DFT results

crystal; symmetry; theory; remark; energy of formation [eV/atom]
Mg₂Ge₃; Pnnm, #58; PET-OMat-S (machine-learned potential); -; 0.03
Hg₂CdTeSSe; P2₁, #4; optB86b-vdW; doubtful: it includes the strain energy of another functional's geometry; -0.25
CoAl2; Cmcm; DFT-HSE06; -; -0.21
Hf2Sn; Cmmm; DFT (LDA); doubtful: it includes the strain energy of another functional's geometry; -0.37
PdSrTe; F4̄3m, #216; DFT-PBEsol; -; -1.03
SnSr₄S₅; I4/mmm, #139; DFT-PBEsol; -; -1.86
TaSiC2; P63mc; DFT-r2SCAN; -; -0.01
Mg2In2Se5; P-3m1; rev-vdW-DF2; -; -0.85
MoSSe; Cm, #8; r2SCAN+SOC; doubtful: it includes the strain energy of another functional's geometry; -0.87
TiV2Ga4; I4/mmm; r2SCAN+SOC; -; -0.38
CdHfN2; I-42d; MS-B86bl; -; -0.64
Mg2VO3; Immm; DFT-HSE06; -; -2.70
ordered Hf₁.₅Zr₀.₅BS; P3m1, #156; MACE-MPA-0 (machine-learned potential); -; -1.23
In₂Au₃AgCa₂; P4̄m2, #115; DFT-r2SCAN; -; -0.56
Li2SnI6; R-3; rVV10; -; -1.07
Mg₅BaP₄; P3̄m1, #164; SevenNet-0+D3(BJ) (machine-learned potential); -; -0.80